Simulation summary

[r2SCAN+rVV10] clean Si(001)-2×1, with its top layer of Ge, reaction C (second layer) + Ge (top layer) → C (top layer) + Ge (second layer) (direct exchange between the top two layers; the two bonded atoms swap places directly, with no adatom or vacancy to help), 2.36 nm² cell: zero-point correction to the activation barrier = -0.05 eV, zero-point correction to the reaction energy = 0.02 eV
[r2SCAN+rVV10] Br-covered NiAl(110) (1.1 Br/nm² on the terrace), etch step *NiBr + *Br → NiBr2(g) (the Ni is an adatom, and takes Br from the terrace), 0.92 nm² surface cell: zero-point correction to the activation barrier = -0.01 eV